DFT results

Crystal; Symmetry; Functional; D_calc [g/cm^3]; Energy relative to competing phases [meV/atom]; E_coh per atom [eV per atom]
Rb2TlPb3F9; No. 157; r²SCAN; 6.62; 27; 3.87